First-principles data

| Compound | Space group | Case | Theory | Remark | net magnetic moment μ [μ_B/atom] |
|---|---|---|---|---|---|
| stibivanite (Sb2VO5) | C2/c | spins ferromagnetic | r2SCAN | - | 0.12 |
| VPrOSe2 | C2/m | -1% biaxial strain in the (001) plane | r2SCAN | - | 0.80 |
| NbCoMnSi2 | I-4m2 | - | HSE12s | not the ground state | 1.03 |
| Ni8IrCoNb2 | P-4m2 | - | optPBE-vdW | - | 0.24 |
| Ag2Cu2O3 | I41/amd | - | HSE06 | doubtful | 0.29 |
| Ti2CrMo | P4/mmm | - | r2SCAN | - | 0.69 |
| rosiaite-type NiSb2O6 | P-31m | at 1.5 GPa | LDA | - | 0.22 |
| Ni15CoFe4 | P4/mmm | -1% uniaxial strain along [110] | HISS | - | 1.38 |
| copper(II) metasilicate | Pmma | -2.4% biaxial strain in the (001) plane, other dimensions held | r2SCAN+rVV10 | not the ground state | 0.20 |
| VZn2Se4 | I-4 | +2.4% biaxial strain in the (001) plane, other dimensions held | PBEsol | - | 0.14 |
| PtFeBa2O6 | Fm-3m | -0.8% biaxial strain in the (110) plane | HSE06 | - | 0.60 |
| Ag2MnCl4 | I-4 | - | HSE06 | - | 0.71 |